DFT results

Q: What does r²SCAN give for BaZrGe2O7 [C2]?
A: The frequency ω of the strongest infrared-active mode is 701 cm-1, the IR intensity of the most intense mode is 1862 km/mol, the IR intensity summed over all modes is 9791 km/mol and the wavenumber of the highest-lying longitudinal polar phonon is 872 cm-1.

Q: What does r²SCAN give for K1 S2 Sc1 [R-3m, rhombohedral]?
A: The frequency ω of the strongest infrared-active mode is 216 cm-1, the IR intensity of the most intense mode is 1743 km/mol, the IR intensity summed over all modes is 2054 km/mol and the wavenumber of the highest-lying longitudinal polar phonon is 375 cm-1.

Task: estimate the r2SCAN+rVV10 and r2SCAN result for Ga1 Sc1 Se5 Sr2 [Cmc2_1, orthorhombic].
Answer: frequency ω of the strongest infrared-active mode 178 cm-1, IR intensity of the most intense mode 767 km/mol, IR intensity summed over all modes 2540 km/mol and wavenumber of the highest-lying longitudinal polar phonon 301 cm-1

Q: What does r²SCAN give for KBaPO4 (potassium barium phosphate) [Pnma, orthorhombic]?
A: The frequency ω of the strongest infrared-active mode is 1015 cm-1, the IR intensity of the most intense mode is 995 km/mol, the IR intensity summed over all modes is 3862 km/mol and the wavenumber of the highest-lying longitudinal polar phonon is 1099 cm-1.

Q: What does r²SCAN give for Lu2Sn2O7 [Fd-3m]?
A: The frequency ω of the strongest infrared-active mode is 340 cm-1, the IR intensity of the most intense mode is 3762 km/mol, the IR intensity summed over all modes is 8025 km/mol and the wavenumber of the highest-lying longitudinal polar phonon is 708 cm-1.

Q: What does r2SCAN+U+rVV10 and HSE06 give for Mo2 S4 Se2 V1 [P3m1, trigonal]?
A: The frequency ω of the strongest infrared-active mode is 369 cm-1, the IR intensity of the most intense mode is 50.5 km/mol, the IR intensity summed over all modes is 121 km/mol and the wavenumber of the highest-lying longitudinal polar phonon is 465 cm-1.

Q: What does r²SCAN give for Ba2PtZrO6 [Fm-3m]?
A: The frequency ω of the strongest infrared-active mode is 546 cm-1, the IR intensity of the most intense mode is 7484 km/mol, the IR intensity summed over all modes is 12355 km/mol and the wavenumber of the highest-lying longitudinal polar phonon is 719 cm-1.

Q: What does r²SCAN give for La4 O4 Se3 [Amm2, orthorhombic]?
A: The frequency ω of the strongest infrared-active mode is 284 cm-1, the IR intensity of the most intense mode is 2432 km/mol, the IR intensity summed over all modes is 8610 km/mol and the wavenumber of the highest-lying longitudinal polar phonon is 508 cm-1.

Q: What does r2SCAN+U and HSE06 give for Ca2Mo3O8 [P-1]?
A: The frequency ω of the strongest infrared-active mode is 436 cm-1, the IR intensity of the most intense mode is 1950 km/mol, the IR intensity summed over all modes is 11695 km/mol and the wavenumber of the highest-lying longitudinal polar phonon is 739 cm-1.

Q: What does r2SCAN+rVV10 and r2SCAN give for Na2(NH3)3BC3N3 [Cmc21]?
A: The frequency ω of the strongest infrared-active mode is 2085 cm-1, the IR intensity of the most intense mode is 1733 km/mol, the IR intensity summed over all modes is 6719 km/mol and the wavenumber of the highest-lying longitudinal polar phonon is 3554 cm-1.

Task: estimate the PBEsol+U result for thiospinel zinc thiochromite.
Answer: frequency ω of the strongest infrared-active mode 347 cm-1, IR intensity of the most intense mode 960 km/mol, IR intensity summed over all modes 1481 km/mol and wavenumber of the highest-lying longitudinal polar phonon 391 cm-1

Task: estimate the r2SCAN+U and HSE06 result for W(PO4)F [C2/c].
Answer: frequency ω of the strongest infrared-active mode 1021 cm-1, IR intensity of the most intense mode 2232 km/mol, IR intensity summed over all modes 7386 km/mol and wavenumber of the highest-lying longitudinal polar phonon 1206 cm-1

Q: What does r²SCAN give for BaGeB2S6 [P1]?
A: The frequency ω of the strongest infrared-active mode is 582 cm-1, the IR intensity of the most intense mode is 759 km/mol, the IR intensity summed over all modes is 3800 km/mol and the wavenumber of the highest-lying longitudinal polar phonon is 710 cm-1.

Q: What does r²SCAN give for Cu2MgF8 [P21/c]?
A: The frequency ω of the strongest infrared-active mode is 648 cm-1, the IR intensity of the most intense mode is 643 km/mol, the IR intensity summed over all modes is 2274 km/mol and the wavenumber of the highest-lying longitudinal polar phonon is 716 cm-1.

Q: What does r²SCAN give for CsBrF4 (cesium tetrafluorobromate) [Immm, orthorhombic]?
A: The frequency ω of the strongest infrared-active mode is 425 cm-1, the IR intensity of the most intense mode is 787 km/mol, the IR intensity summed over all modes is 1682 km/mol and the wavenumber of the highest-lying longitudinal polar phonon is 567 cm-1.

Q: What does r2SCAN and HSE06 give for Au1 Ba1 F4 [I4/mcm, tetragonal]?
A: The frequency ω of the strongest infrared-active mode is 384 cm-1, the IR intensity of the most intense mode is 399 km/mol, the IR intensity summed over all modes is 1263 km/mol and the wavenumber of the highest-lying longitudinal polar phonon is 475 cm-1.

Task: estimate the r²SCAN result for Ni4 Sb4 Ti1 Zr2 [I-42m, tetragonal].
Answer: frequency ω of the strongest infrared-active mode 244 cm-1, IR intensity of the most intense mode 1119 km/mol, IR intensity summed over all modes 3066 km/mol and wavenumber of the highest-lying longitudinal polar phonon 271 cm-1

Q: What does r2SCAN+rVV10 and r2SCAN give for Ba2 S6 Se1 [P-1, triclinic]?
A: The frequency ω of the strongest infrared-active mode is 456 cm-1, the IR intensity of the most intense mode is 191 km/mol, the IR intensity summed over all modes is 1146 km/mol and the wavenumber of the highest-lying longitudinal polar phonon is 478 cm-1.

Q: What does r²SCAN give for B3 H12 K1 Sr1 [Pna2_1, orthorhombic]?
A: The frequency ω of the strongest infrared-active mode is 2391 cm-1, the IR intensity of the most intense mode is 687 km/mol, the IR intensity summed over all modes is 5595 km/mol and the wavenumber of the highest-lying longitudinal polar phonon is 2451 cm-1.

Q: What does r²SCAN give for half-Heusler TiPtGe [F-43m, cubic]?
A: The frequency ω of the strongest infrared-active mode is 248 cm-1, the IR intensity of the most intense mode is 605 km/mol, the IR intensity summed over all modes is 831 km/mol and the wavenumber of the highest-lying longitudinal polar phonon is 272 cm-1.

Task: estimate the r²SCAN result for TlGe3TaO9 [P-6c2].
Answer: frequency ω of the strongest infrared-active mode 732 cm-1, IR intensity of the most intense mode 3772 km/mol, IR intensity summed over all modes 12616 km/mol and wavenumber of the highest-lying longitudinal polar phonon 930 cm-1

Task: estimate the r²SCAN result for BaTiO3 (barium titanate) [C222_1, orthorhombic].
Answer: frequency ω of the strongest infrared-active mode 107 cm-1, IR intensity of the most intense mode 865 km/mol, IR intensity summed over all modes 7984 km/mol and wavenumber of the highest-lying longitudinal polar phonon 780 cm-1

Q: What does r²SCAN give for Cu1 Er3 Ge1 S7 [P6_3, hexagonal]?
A: The frequency ω of the strongest infrared-active mode is 239 cm-1, the IR intensity of the most intense mode is 1542 km/mol, the IR intensity summed over all modes is 4330 km/mol and the wavenumber of the highest-lying longitudinal polar phonon is 433 cm-1.

Q: What does r2SCAN+U and HSE06 give for PdF2-type cobalt(II) fluoride?
A: The frequency ω of the strongest infrared-active mode is 333 cm-1, the IR intensity of the most intense mode is 468 km/mol, the IR intensity summed over all modes is 695 km/mol and the wavenumber of the highest-lying longitudinal polar phonon is 511 cm-1.